Compound	System	Functional	La-H internuclear distance [Å]
gaseous LaH	name: lanthanum monohydride	ωB97X-D3(BJ)	2.074